crystal & space group & theory & result \\
\hline
C9H8MnO8 & #2 & r2SCAN+rVV10 & nearest-neighbour bond length d(H–O) 0.99 Å; nearest-neighbour bond length d(H–C) 1.08 Å; nearest-neighbour bond length d(C–O) 1.24 Å; distance between nearest carbon atoms 1.38 Å; nearest-neighbour bond length d(Mn–O) 2.08 Å \\
TaMo3 & Immm & r²SCAN & distance between nearest molybdenum atoms 2.73 Å; nearest-neighbour bond length d(Ta–Mo) 2.76 Å \\
TaRhPt & #44 & r²SCAN & nearest-neighbour bond length d(Ta–Rh) 2.73 Å; nearest-neighbour bond length d(Ta–Pt) 2.78 Å \\
TlAuSe & #51 & r2SCAN+rVV10 & nearest-neighbour bond length d(Au–Se) 2.44 Å; nearest-neighbour bond length d(Tl–Au) 3.19 Å \\